First-principles data

HfSi (Pnma), Hf vacancy; r2SCAN + transition-state theory with r2SCAN vibrations (remark: this method missed its lab check on diffusion in compounds; a lower path may exist); log10 of the defect's own diffusion coefficient in cm²/s at 300 °C (along c) -36.5
monoclinic Al8Mo3 (C2/m), Al-site vacancy, β = 101°; RPBE + transition-state theory with r2SCAN vibrations (remark: the same calculation in r2SCAN missed its lab check on diffusion in compounds); log10 of the defect's own diffusion coefficient in cm²/s at 300 °C (along a) -10.3
the Al vacancy on Al-terminated θ-CuAl2(001), ideal cut, lowest-energy termination; RPBE + transition-state theory with r2SCAN vibrations (remark: the same calculation in r2SCAN missed its lab check on pure metals' adatoms); log10 of the defect's own diffusion coefficient in cm²/s at 300 °C -7.1; log10 of the surface mass-transport diffusivity δD in cm³/s at 100 °C (stoichiometric crystal) -24.6; log10 of the surface mass-transport diffusivity δD in cm³/s at 300 °C (stoichiometric crystal) -19.3; log10 of the surface mass-transport diffusivity δD in cm³/s at 400 °C (stoichiometric crystal) -17.9
hexagonal Pd2Si (P-62m), Si–vacancy pair on the Pd sublattice; PBEsol + transition-state theory with r2SCAN vibrations (remark: the same calculation in r2SCAN missed its lab check on diffusion in compounds; its lowest form is 2 × Pd vacancy plus Si interstitial; the vibrations may not be converged with the k-points; a lower path may exist; may depend on the cell's size; the crystal distorts easily, so it may depend on the cell; may be far off, as the crystal is nearly unstable); log10 of the defect's own diffusion coefficient in cm²/s at 300 °C (along c) -12.6
RhAl (Pm-3m), Al on Rh's site paired with one Rh vacancy; PBEsol + transition-state theory with r2SCAN vibrations (remark: the same calculation in r2SCAN missed its lab check on diffusion in compounds); log10 of the defect's own diffusion coefficient in cm²/s at 300 °C -31.7
AuAl (P21/m), Au-Al divacancy, cell with β = 92°; RPBE + transition-state theory with r2SCAN vibrations (remark: the same calculation in r2SCAN missed its lab check on diffusion in compounds; a lower path may exist); log10 of the defect's own diffusion coefficient in cm²/s at 300 °C (across (100)) -7.5
the Al adatom on Al/Cu-terminated D513 Cu2Al3(10-10), ideal cut, lowest-energy termination; r2SCAN + transition-state theory with r2SCAN vibrations (remark: this method missed its lab check on pure metals' adatoms; this ideal face wouldn't be stable in equilibrium); log10 of the defect's own diffusion coefficient in cm²/s at 300 °C (along [010]) -11.5
Al3Zr (I4/mmm), interstitial Zr, D023 structure; r2SCAN + transition-state theory with r2SCAN vibrations (remark: this method missed its lab check on diffusion in compounds; its lowest form is Zr on Al's site plus Al interstitial); log10 of the defect's own diffusion coefficient in cm²/s at 300 °C (in the basal plane) -18.1
Ni vacancy on the Al-terminated (111) surface of CsCl-type NiAl, bulk-truncated surface, most stable termination; PBEsol + transition-state theory with r2SCAN vibrations (remark: the same calculation in r2SCAN missed its lab check on pure metals' adatoms; this ideal face wouldn't be stable in equilibrium); log10 of the defect's own diffusion coefficient in cm²/s at 300 °C -17.7; log10 of the surface mass-transport diffusivity δD in cm³/s at 100 °C (stoichiometric crystal) -48.0; log10 of the surface mass-transport diffusivity δD in cm³/s at 300 °C (stoichiometric crystal) -34.0; log10 of the surface mass-transport diffusivity δD in cm³/s at 400 °C (stoichiometric crystal) -30.2
hexagonal Al5W (P6_322), native W interstitial; PBEsol + transition-state theory with r2SCAN vibrations (remark: the same calculation in r2SCAN missed its lab check on diffusion in compounds; its lowest form is W on Al's site plus Al interstitial; a lower path may exist; may depend on the cell's size); log10 of the defect's own diffusion coefficient in cm²/s at 300 °C (in the basal plane) -11.7
single Al adatom on the Al-terminated (101) surface of D0_22-Al3Hf, bulk-truncated surface, most stable termination; RPBE + transition-state theory with r2SCAN vibrations (remark: the same calculation in r2SCAN missed its lab check on pure metals' adatoms); log10 of the defect's own diffusion coefficient in cm²/s at 300 °C (across [010]) -3.5; log10 of the surface mass-transport diffusivity δD in cm³/s at 100 °C (across [010], stoichiometric crystal) -23.6; log10 of the surface mass-transport diffusivity δD in cm³/s at 300 °C (across [010], stoichiometric crystal) -18.5; log10 of the surface mass-transport diffusivity δD in cm³/s at 400 °C (across [010], stoichiometric crystal) -17.0
NiSi (Pnma), Ni vacancy; RPBE + transition-state theory with r2SCAN vibrations (remark: the same calculation in r2SCAN missed its lab check on diffusion in compounds; a lower path may exist); log10 of the defect's own diffusion coefficient in cm²/s at 300 °C (along c) -19.8
orthorhombic LuSi (Cmcm), Lu–vacancy pair on the Si sublattice; r2SCAN + transition-state theory with r2SCAN vibrations (remark: this method missed its lab check on diffusion in compounds); log10 of the defect's own diffusion coefficient in cm²/s at 300 °C (along c) -21.8
hexagonal Al3Ir (P6_3/mmc), native Ir interstitial; RPBE + transition-state theory with r2SCAN vibrations (remark: the same calculation in r2SCAN missed its lab check on diffusion in compounds; a lower path may exist; may depend on the cell's size; may not be converged with the cell's size; the crystal distorts easily, so it may depend on the cell); log10 of the defect's own diffusion coefficient in cm²/s at 300 °C (in the basal plane) -11.5
hexagonal NbSi2 (P6_222), native Si interstitial; PBEsol + transition-state theory with r2SCAN vibrations (remark: the same calculation in r2SCAN missed its lab check on diffusion in compounds); log10 of the defect's own diffusion coefficient in cm²/s at 300 °C (along c) -5.6
orthorhombic Ni2Si (Pnma), Si-site vacancy; PBEsol + transition-state theory with r2SCAN vibrations (remark: the same calculation in r2SCAN missed its lab check on diffusion in compounds; a lower path may exist); log10 of the defect's own diffusion coefficient in cm²/s at 300 °C (along a) -20.3
Rh2Si (Pnma), Rh on Si's site paired with one Si vacancy; r2SCAN + transition-state theory with r2SCAN vibrations (remark: this method missed its lab check on diffusion in compounds; a lower path may exist); log10 of the defect's own diffusion coefficient in cm²/s at 300 °C (along c) -25.7
Si atom adsorbed on the Si termination of MnP-type IrSi(011), bulk-truncated surface, most stable termination; RPBE + transition-state theory with r2SCAN vibrations (remark: the same calculation in r2SCAN missed its lab check on pure metals' adatoms; the perfect crystal would probably distort at 0 K; the crystal distorts easily, so it may depend on the cell); log10 of the defect's own diffusion coefficient in cm²/s at 300 °C (across [100]) -6.6
hexagonal Al3Y (P6_3/mmc), native Y interstitial; r2SCAN + transition-state theory with r2SCAN vibrations (remark: this method missed its lab check on diffusion in compounds; a lower path may exist); log10 of the defect's own diffusion coefficient in cm²/s at 300 °C (in the basal plane) -15.1
the Al adatom on Al/Li-terminated L12 Al3Li(110), top atoms shifted to the lowest form found in the cut's own cell; PBEsol + transition-state theory with r2SCAN vibrations (remark: the same calculation in r2SCAN missed its lab check on pure metals' adatoms; its lowest form is Al on Li's site plus Li adatom; this form of the face wouldn't be stable in equilibrium); log10 of the defect's own diffusion coefficient in cm²/s at 300 °C (across [001]) -6.2; log10 of the surface mass-transport diffusivity δD in cm³/s at 100 °C (across [001], stoichiometric crystal) -20.8; log10 of the surface mass-transport diffusivity δD in cm³/s at 300 °C (across [001], stoichiometric crystal) -16.7; log10 of the surface mass-transport diffusivity δD in cm³/s at 400 °C (across [001], stoichiometric crystal) -15.5
Al adatom on Al-terminated L10 TiAl(001), bulk-truncated surface, most stable termination; PBEsol + transition-state theory with r2SCAN vibrations (remark: the same calculation in r2SCAN missed its lab check on pure metals' adatoms); log10 of the defect's own diffusion coefficient in cm²/s at 300 °C -9.6; log10 of the surface mass-transport diffusivity δD in cm³/s at 100 °C (stoichiometric crystal) -29.8; log10 of the surface mass-transport diffusivity δD in cm³/s at 300 °C (stoichiometric crystal) -22.7; log10 of the surface mass-transport diffusivity δD in cm³/s at 400 °C (stoichiometric crystal) -20.7
cubic Al3Lu (Pm-3m), Lu–vacancy pair on the Al sublattice; PBEsol + transition-state theory with r2SCAN vibrations (remark: the same calculation in r2SCAN missed its lab check on diffusion in compounds); log10 of the defect's own diffusion coefficient in cm²/s at 300 °C -11.6
orthorhombic Al6Re (Cmcm), native Al interstitial; PBEsol + transition-state theory with r2SCAN vibrations (remark: the same calculation in r2SCAN missed its lab check on diffusion in compounds); log10 of the defect's own diffusion coefficient in cm²/s at 300 °C (along c) -5.3
the Si adatom on Ca/Si-terminated CrB-type CaSi(001), ideal cut; PBEsol + transition-state theory with r2SCAN vibrations (remark: the same calculation in r2SCAN missed its lab check on pure metals' adatoms; this ideal face wouldn't be stable in equilibrium); log10 of the defect's own diffusion coefficient in cm²/s at 300 °C (along [100]) -13.5